Simulation summary

Within LC-ωPBE-D3(BJ)/SMD//B3LYP-D4 with no outer waters, the aqueous equilibrium [In(H2PO4)(H2O)5]²⁺ + H2PO4⁻ ⇌ [In(H2PO4)2(H2O)4]⁺ + H2O (ligand, in any protonation state: phosphate) (remark: the same calculation in ωB97M-V/SMD missed its lab check; the method's mean absolute error on like measurements is 8.8 log units) is found to have a log10 of the binding constant at 25 °C of 8.1.